Simulation summary

PBE0-D3(BJ) predicts that the gas-phase reaction ZnH(OMe) → Zn(OMe) + H has a R(Zn-H_LG) in the reactant, LG = leaving group of 1.495 Å, a total Wiberg-Mayer bond index to the leaving ligand of 0.68, a relaxed force constant of the cleaved bond, before cleavage of 244 N/m, an atoms-in-molecules (AIM) charge on the leaving ligand in the reactant of -0.30 e and a ΔE_elec for dissociation into unrelaxed fragments of 340 kJ/mol.
PBE0-D3(BJ) predicts that the gas-phase reaction ZnH2 → ZnH + H has a R(Zn-H_LG) in the reactant, LG = leaving group of 1.527 Å, a total Wiberg-Mayer bond index to the leaving ligand of 0.51, a relaxed force constant of the cleaved bond, before cleavage of 222 N/m, an atoms-in-molecules (AIM) charge on the leaving ligand in the reactant of -0.37 e and a ΔE_elec for dissociation into unrelaxed fragments of 333 kJ/mol.